Calculated properties

Compound  Space group  System  Theory  r$_{min}$(Pd–Ga), charge state q = 0 [Å]
ordered Ga$_{0.875}$Al$_{0.125}$As  F$\bar{4}$3m  $\mathrm{Pd_{i}}$, alloy with ordered site occupancies  r2SCAN  2.44